Calculated properties

- CoZrBr6 [C2/c]: r²SCAN+U+rVV10 average Bader volume per Co atom 11.5 Å3, average Bader volume per Zr atom 12.6 Å3, average Bader volume per Br atom 34.6 Å3
- FrCoAmSe3 [Cmcm]: r²SCAN+rVV10 theoretical band gap 0.0 eV
- WMo2Cr [F-43m]: r2SCAN meta-GGA ΔEf 0.1 eV atom⁻¹
- WSi [P213]: r2SCAN meta-GGA average partial charge on tungsten by Bader partitioning 0.26 e, average partial charge on silicon by Bader partitioning -0.26 e
- Tl4ScPu3S8 [R-3m]: r²SCAN+rVV10 shifted to the HSE06 gap refractive index at 589 nm (E ⊥ c) 3.03, refractive index along the c axis at 589 nm 2.71
- SrPt3O4 [Pm-3n]: r2SCAN meta-GGA electric field gradient Vzz at Sr 0.00 ×10²¹ V/m², electric field gradient Vzz at O -15.6 ×10²¹ V/m², EFG asymmetry parameter η at the O site 0.00, magnitude of the O quadrupole coupling constant 9.66 MHz, O NQR frequency ν_NQR (highest line) 2.90 MHz
- Pb2Mn2CrO9 [P-1]: HSE06 hybrid DFT theoretical band gap 2.7 eV
- Mo2Pd3Pt2 [C2/m]: r2SCAN meta-GGA unscreened intraband plasma energy 3.83 eV, smallest principal value of unscreened ħω_p 3.69 eV, LSPR quality factor −ε′/ε″ (λ = 633 nm) 0.17, total solar absorptance of an opaque surface 31 %, T_vis of a 10 nm film 11 %, width of the hyperbolic frequency range 0.00 eV
- BaAu4In2 [I4/mcm]: r2SCAN meta-GGA optical reflectivity R at 450 nm 60 %, optical reflectivity R at 550 nm 58 %, optical reflectivity R at 633 nm 59 %, optical reflectivity R at 650 nm 58 %
- C2S2Cl4 [P21/c]: HSE06 hybrid DFT theoretical band gap 4.2 eV
- Sr4InSi3 [Pmm2]: r2SCAN meta-GGA smallest silicon–silicon separation d_min 2.56 angstrom, minimum In–Si interatomic distance 2.70 angstrom, minimum Sr–Si interatomic distance 3.28 angstrom, minimum Sr–In interatomic distance 3.35 angstrom
- MnMoSe4 [P-6m2]: r²SCAN+rVV10 stiffness matrix element C11 139 GPa, stiffness matrix element C12 34.6 GPa, stiffness matrix element C13 12.5 GPa, stiffness matrix element C33 43.0 GPa, stiffness matrix element C44 11.3 GPa
- Na7Ba14CaN6 [R-3c]: r²SCAN+rVV10 μ0M 0.004 T, spin polarization at the Fermi level -5 %
- BaZr2Bi2 [I4/mmm]: r²SCAN+rVV10 Fermi-level density of states 0.58 per eV per atom
- BaBeP2O7 [P-1]: HSE06 hybrid DFT theoretical band gap 7.7 eV
- C36H16N4O2 [P-1]: r²SCAN+rVV10 ΔEf 0.0 eV atom⁻¹